Simulation summary

crystal	symmetry	system	theory	remark	result
polar orthorhombic (Pca21) HfO2 with Al on 12.5% of the cation sites and W on 6.25% of the cation sites	-	stress-free, one quasi-random Hf26Al4W2O64 cell, uniform polarization reversal with oxygen crossing the cation planes, through Pbcm	r²SCAN+rVV10	this method missed its lab check; real films switch at far lower fields	intrinsic coercive field for forward switching, from the steepest slope of the energy path 17.4 MV/cm; intrinsic coercive field from the maximum slope of the switching path, backward 16.6 MV/cm
c-indium sesquioxide	-	oxygen self-interstitial next to a hydrogen interstitial defect, M_tot = 1 μ_B at q = +2, M_tot = 0 μ_B at q = +1, metastable state at q = +2	r2SCAN	the pair isn't bound at some charges; one charge would lose its carrier to a band; the host itself traps this carrier about as well; this method missed its lab check	(+1/+2) defect level above the top of the valence band -0.39 eV; (+1/+2) defect level below the bottom of the conduction band 2.06 eV
monoclinic hafnium dioxide	-	fluorine interstitial defect next to niobium replacing hafnium, charge -1, spin 1/2, about C1 symmetry, nucleus: Nb with 7 O at 2.02 to 2.35 Å and 1 F at 2.50 Å, part of the defect and with the most spin	DD-PBE0 on HSE06 geometries	not checked against measurements	⁹³Nb NQCC 80.6 MHz
single O atom inserted into amorphous Ti42C17N41	-	single supercell, highest TS on the easiest percolation path, d(Ti) = 1.85, 2.02, 2.12 Å, w/o ZPE	r2SCAN	not checked against measurements; a most stable site has a host atom moved to another place, and a lower one may have been missed; an unconverged hop may be higher; for H in metallic glasses such barriers are mostly above the measured ones; a learned potential made the glass	activation energy for diffusion Q_d 3.85 eV
OH-terminated α-cristobalite SiO2(101) with 4.9 single Si-OH groups per nm²	-	band of the C-H stretch of CH2 bonded to two C (mixed with the symmetric C-H stretch of CH2 bonded to two C; one mode per cell) at the reacting site after the step O-H* + Ir(MeCp)(chd) → O-Ir(chd)* + MeCpH (chd = 1,3-cyclohexadiene), supercell cross-section 1.6 nm²	rev-vdW-DF2	the product may have lower forms	average length of the stretching bonds 1.106 Å
Al	Fm-3m	dissolved Rh	r2SCAN	this method missed its lab check on differences between solutes	equilibrium E_a for diffusion via vacancies, from the ground-state site 2.26 eV
[Ba(C4H5O6)(H2O)8]+ in aqueous media	-	tricapped trigonal prismatic, singlet, ligand bound by 1 carboxyl O, protonated at alcohol O ×2 and carboxyl O; ligand, in any protonation state: L-tartrate	B3LYP-D4/C-PCM with no outer waters	-	d(O–H) of the most positively charged hydrogen 0.971 Å; zero-point vibrational energy (ZPVE) 763.4 kJ mol⁻¹; CN of Ba 9
amorphous In-Ga oxide (In:Ga = 3:1)	-	O atom (bonded to 4 In; 3.67 Å from the defect) at an O vacancy holding two H (charge +2; as one H on metal and a hydroxyl; the missing O was bonded to 2 In and 2 Ga; nearest metals Ga at 1.8 Å, In at 2.4 Å, Ga at 2.4 Å, In at 2.4 Å and Ga at 3.4 Å)	r2SCAN	such values missed their lab check; a learned potential made the glass; the sign means little, as η is near 1	¹⁷O quadrupolar coupling constant C_Q 1.83 MHz; η (EFG) 0.94
β-Si3N4(0001) covered with NH2 (6.0 nm⁻²) and NH (6.0 nm⁻²)	-	gain peak (mostly the antisymmetric C-H stretch of CH3 bonded to C) in the infrared difference spectrum (after less before, reacting groups only, field normal to the surface, 20 cm-1 line width) of the step N-H* + Mo(NtBu)2(NMe2)2 → N-Mo(NtBu)2(NMe2)* + HNMe2, supercell cross-section 1.5 nm²	r²SCAN+rVV10	not checked against measurements; the product may have lower forms	IR intensity gained per cell (single-line equivalent at equal height) 49 km/mol
Sn substituting for Ru at the Σ3 (111)[1-10] symmetric tilt grain boundary in CsCl-type RuAl	-	1.62 solute atoms per nm²	RPBE	not checked against measurements; the solute's site lies off the boundary plane	segregation energy from the same sort of site in bulk RuAl (negative if bound) at the most stable site -0.11 eV
diamond (carbon)	-	lithium substitutional, net magnetization 2 μB (q = +1), 3 μB (q = 0)	r2SCAN	the spin is unsure; such values missed their lab check	luminescence band width at 0 K for capture of an electron by the defect with charge +1 0.15 eV; luminescence band width at 0 K for capture of a hole by the defect with charge 0 0.16 eV
amorphous In-Ga-O with In:Ga = 1:5	-	O atom (bonded to 2 In and 2 Ga at 1.91 to 2.23 Å), undefected host, quenched structure no. 3	r²SCAN with semicore states	such values missed their lab check; a learned potential made the glass	¹⁷O quadrupolar coupling constant C_Q -3.03 MHz